Calculated properties

Task: estimate the r2SCAN on r2SCAN+rVV10 geometries result for a surface Si atom (bonded to 3 Si, and to Al of the adsorbate; level with the adsorbate-free surface's top heavy atom) beside the adsorbed product of the step Si-H* + AlCl3 → Si-AlCl2* + HCl on Si(100)-(2×1), with one H on each dimer atom (coverage 0.85 per nm²) (remark: the product may have lower forms).
Answer: net Bader charge of the silicon atom in the ground state -0.53 e and Bader charge of Si with the core hole (hole charge included) -1.62 e

Task: estimate the r2SCAN meta-GGA result for a complex of a sulfur dopant on an oxygen site and interstitial fluorine in α-quartz SiO2 (charge state -1).
Answer: Bader effective charge of an individual Si atom at a distance of 3.2 Å from the defect center 3.23 e, Bader effective charge of an individual Si atom at a distance of 3.5 Å from the defect center 3.09 e, Bader effective charge of an individual O atom at a distance of 3.5 Å from the defect center -1.61 e, Bader effective charge of an individual O atom at a distance of 3.6 Å from the defect center -1.61 e, Bader effective charge of an individual O atom at a distance of 4.1 Å from the defect center -1.61 e and Bader effective charge of an individual Si atom at a distance of 4.2 Å from the defect center 3.23 e